Q: What does DFT (PBE) give for ZrTaWC3 in P-3m1 (uniaxially strained by -1.6% along [1-100])?
A: The density of states within about 0.4 eV of the Fermi level is 0.319 states/eV per atom.

Q: What does vdW-DF2 give for InB7N8 in P-6m2 (remark: doubtful)?
A: The density of states within about 0.4 eV of the Fermi level is 0.055 states/eV per atom.

Task: estimate the r2SCAN meta-GGA result for W3MoGeSi7 in I4mm.
Answer: density of states within about 0.4 eV of the Fermi level 0.116 states/eV per atom

Q: What does r2SCAN meta-GGA give for Hf3Ti2Ga3 in P6_3/mcm?
A: The density of states within about 0.4 eV of the Fermi level is 0.632 states/eV per atom, the spin polarisation near the Fermi level is -8.64 % and the largest spin moment on one atom is 0.556 μB.

Task: estimate the DFT (PBEsol) result for Fe3Pt2Pd3Ag4 in P2/m (at the lattice parameters of Fe3Pt2Pd3Ni4).
Answer: density of states within about 0.4 eV of the Fermi level 0.876 states/eV per atom, spin polarisation near the Fermi level -65.00 % and largest spin moment on one atom 2.921 μB

Task: estimate the WC result for PtPd2 in Cmmm (remark: doubtful).
Answer: density of states within about 0.4 eV of the Fermi level 1.531 states/eV per atom

Q: What does r2SCAN meta-GGA give for HfIr3Rh3As4 in Amm2?
A: The density of states within about 0.4 eV of the Fermi level is 0.474 states/eV per atom.

Task: estimate the r2SCAN meta-GGA result for Al3B5N4As4 in Cm (at the lattice parameters of Al3B5N4P4) (remark: doubtful: the average over energy may be far from the value at the Fermi level itself, and can even change the other way).
Answer: density of states within about 0.4 eV of the Fermi level 0.163 states/eV per atom

Task: estimate the DFT (PBE) result for Nb4Ir3P8 in P-4m2.
Answer: density of states within about 0.4 eV of the Fermi level 0.443 states/eV per atom

Q: What does DFT (PBEsol) give for Pb3FeN3 in P63/m?
A: The density of states within about 0.4 eV of the Fermi level is 0.612 states/eV per atom.

Q: What does PBEsol+U give for Mg2VO4 in Fd-3m (spins alternating (001) planes) (remark: doubtful: the average over energy may be far from the value at the Fermi level itself, and can even change the other way)?
A: The density of states within about 0.4 eV of the Fermi level is 0.376 states/eV per atom.

Q: What does PBEsol+D3(BJ) give for Li2Au3Cl6 in C2/m (external pressure of 4.5 GPa) (remark: doubtful)?
A: The density of states within about 0.4 eV of the Fermi level is 0.333 states/eV per atom.